Calculated properties

Ba3Cd2Sb4 (space group C2/m, #12), electron carriers
functional: HSE06 with spin–orbit coupling
peak thermoelectric power factor per relaxation time at room temperature: 3.0 ×10¹⁰ W/(m K² s)
peak thermoelectric power factor per relaxation time at 600 K: 7.3 ×10¹⁰ W/(m K² s)
peak thermoelectric power factor per relaxation time at 900 K: 11 ×10¹⁰ W/(m K² s)

TbH3 (space group P-3c1), holes
functional: HSE06 hybrid DFT
peak thermoelectric power factor per relaxation time at room temperature: 2.4 ×10¹⁰ W/(m K² s)
peak thermoelectric power factor per relaxation time at 600 K: 6.8 ×10¹⁰ W/(m K² s)
peak thermoelectric power factor per relaxation time at 900 K: 12 ×10¹⁰ W/(m K² s)

Ba3Sc4O9 (space group R-3m, #166), electron carriers
functional: HSE06 with spin–orbit coupling
peak thermoelectric power factor per relaxation time at room temperature: 17 ×10¹⁰ W/(m K² s)
peak thermoelectric power factor per relaxation time at 600 K: 25 ×10¹⁰ W/(m K² s)
peak thermoelectric power factor per relaxation time at 900 K: 28 ×10¹⁰ W/(m K² s)

vacancy-ordered double perovskite rubidium hexabromopalladate, electron carriers
functional: HSE06 with spin–orbit coupling
peak thermoelectric power factor per relaxation time at room temperature: 7.8 ×10¹⁰ W/(m K² s)
peak thermoelectric power factor per relaxation time at 600 K: 20 ×10¹⁰ W/(m K² s)
peak thermoelectric power factor per relaxation time at 900 K: 32 ×10¹⁰ W/(m K² s)